Simulation summary

## oxygen vacancy with incorporated hydrogen near the interface of amorphous SiO2 on amorphous InGaZnO4, model 2, 1.3 Å into the amorphous InGaZnO4 from interface 2
HISS results
remark: one site in one model; shallow levels aren't counted; the passivant doesn't stay bonded at the defect; its depth differs with its charge
equilibrium charge state over the entire bandgap of amorphous InGaZnO4: 3 e

## an O vacancy with added 2 F near the interface of amorphous Al2O3 on amorphous InGaZnO4, 5.1 Å into the amorphous Al2O3 from interface 2
DFT (r2SCAN) results
remark: one site in one model; shallow levels aren't counted
equilibrium charge state over the entire bandgap of amorphous InGaZnO4: 0.00 e